Calculated properties

DFT-HSE06 run on CaSbCl6 [C2/m] finished: calculated energy gap = 0.91 eV
DFT-HSE06 run on Ca3(SO4)3·2H2O [C2] finished: calculated energy gap = 7.88 eV
DFT-HSE06 run on Li4Mn3SnO8 [C2/m] finished: calculated energy gap = 2.10 eV
GW (G0W0@r2SCAN) run on AgZn2AlSe4 [I-42m] finished: calculated energy gap = 2.50 eV